Simulation summary

1. a single Ru adatom on Mo(110) under 1.5% of biaxial tension: RPBE (remark: not checked against measurements) activation energy for adatom hopping along the easiest direction 0.667 eV
2. one adsorbed Rh atom on an Cu(110) substrate: r²SCAN+rVV10 (remark: this method missed its lab check on barriers) activation energy for adatom hopping along the easiest direction 0.428 eV, hopping diffusion barrier along the second easiest direction 2.048 eV, Ea for exchange with a surface atom 0.363 eV
3. a single Ru adatom on Co(0001) with Sn in a quarter of its top layer: r²SCAN+rVV10 (remark: not checked against measurements; the added element's arrangement is assumed) activation energy for adatom hopping along the easiest direction 0.763 eV, Ea for exchange with a surface atom 1.343 eV
4. a single W adatom on W(110) with Pb in a quarter of its top layer: r²SCAN+rVV10 (remark: not checked against measurements; the adatom is metastable, as it's lower once it enters or rearranges the surface; it may sink or react before it hops; the added element's arrangement is assumed) activation energy for adatom hopping along the easiest direction 2.269 eV, Ea for exchange with a surface atom 1.671 eV
5. single tungsten adatom on Ru(0001) whose surface layer is a quarter Ni: RPBE (remark: not checked against measurements; the added element's arrangement is assumed) activation energy for adatom hopping along the easiest direction 0.884 eV
6. Rh self-adatom on Rh(111) in the presence of 0.25 ML I: DFT-PBEsol (remark: not checked against measurements; the added element's arrangement is assumed) activation energy for adatom hopping along the easiest direction 0.218 eV
7. single Ir adatom on Ir(111) under 1.5% biaxial tensile strain: RPBE (remark: not checked against measurements) activation energy for adatom hopping along the easiest direction 0.503 eV
8. a single Ru adatom on Ta(110) with W in a quarter of its top layer: DFT-PBEsol (remark: not checked against measurements; the added element's arrangement is assumed) activation energy for adatom hopping along the easiest direction 1.030 eV